Calculated properties

compound, space group, theory, remark, heat of formation [eV atom⁻¹]
SnV2Te4, C2/m, r²SCAN, doubtful: it includes the strain energy of another functional's geometry, -0.27